LaNiO2 (space group P4/mmm) by mBEEF (remark: doubtful) => maximum local spin moment 0.989 μB
GdCaPTe (space group R3m) by HSE06+SOC => maximum local spin moment 6.841 μB, maximum on-site orbital magnetic moment (absolute value) 0.008 μB